According to DFT (r2SCAN), orthorhombic barium orthosilicate [Fddd, #70] (constrained to the Sr2SiO4 lattice) has a static permittivity of 8. At the DFT (PBEsol) level, monoclinic YAgSeS [Cm, #8] shows a static permittivity of 15.